Calculated properties

crystal; case; method; remark; principal ⁶⁹Ga hyperfine value (smallest in size) [MHz]; principal ⁶⁹Ga hyperfine value (middle in size) [MHz]; principal ⁶⁹Ga hyperfine value (largest in size) [MHz]
monoclinic gallium oxide; aluminum substitutional on gallium adjacent to a titanium substitutional on gallium, charge 0, spin 1/2, on the Ga site with 6 O at a mean 2.00 Å and the Ga site with 6 O at a mean 2.00 Å, about C1 symmetry, nucleus: Ga with 4 O at 1.83 to 1.86 Å, 3.46 Å from the atom with the most spin; HSE06; "rough, as it's sensitive to the k-mesh; the isotropic part lacks core polarization"; 7.12; 7.26; 8.90
gallium nitride (GaN); beryllium substitutional on gallium adjacent to a phosphorus substitutional on nitrogen, charge 0, spin 1/2, about Cs symmetry, nucleus: Ga with 4 N at 1.94 to 1.95 Å, 4.77 Å from the atom with the most spin, mean of 2 alike; HSE06; the isotropic part lacks core polarization; 9.57; 10.3; 25.3